{"formula": "Fe₉Se₇S", "sg": "F4̄3m, no. 216", "xc": "SOGGA", "remark": "doubtful: it includes the strain energy of another functional's geometry", "enthalpy of mixing ΔH_mix from the Fm3̄m end members Fe₉Se₈ and Fe₉S₈ [meV atom⁻¹]": 10.97}
{"formula": "RbAuS₂O₈", "sg": "P1̄, no. 2", "case": "neutral Cuᵢ defect, 36-atom cell", "xc": "HSE06", "calculated widest gap in the density of states around EF [eV]": 2.563, "calculated energy separation between the highest filled and lowest empty states [eV]": 2.135, "total magnetization of the cell [Bohr magnetons]": 1, "largest atomic spin magnetic moment [Bohr magnetons]": 0.725}
{"formula": "GaAlSb₂ (gallium aluminum antimonide)", "sg": "Pmn2₁, no. 31", "case": "(100) surface, 13.0 Å film", "xc": "GW (G₀W₀@r2SCAN)", "calculated band-gap energy [eV]": 1.65}
{"formula": "Ba₂SrSeO₆", "sg": "Fm3̄m, no. 225", "case": "(110) surface, 8.8 Å film", "xc": "r2SCAN+SOC", "remark": "doubtful: it includes the strain energy of another functional's geometry", "surface formation energy [J/m²]": 1.27}
{"formula": "D019 trititanium aluminide", "xc": "MS0", "calculated energy separation between the highest filled and lowest empty states [eV]": 0.000}
{"formula": "In4Ga3AlP8", "sg": "Cm", "case": "neutral P vacancy (next to 1 Al and 3 In), 32-atom cell", "xc": "PBEsol", "remark": "doubtful: the moment doesn't fit the electron count, so bands are partly filled on this k-mesh", "total magnetization of the cell [Bohr magnetons]": 0.556, "largest atomic spin magnetic moment [Bohr magnetons]": 0.045}
{"formula": "aluminium orthovanadate (AlVO₄)", "sg": "C2/m, no. 12", "case": "(001) surface, 6.0 Å film", "xc": "BEEF-vdW", "calculated Eg^dir [eV]": 2.482}
{"formula": "Ba₂Cu₄GeSb₃", "sg": "P4̄m2, no. 115", "case": "neutral V_Cu defect (site 1 of 3), 30-atom cell, from the pure elements", "xc": "r2SCAN+SOC", "remark": "doubtful: it includes the strain energy of another functional's geometry", "energy of formation [eV]": 0.29}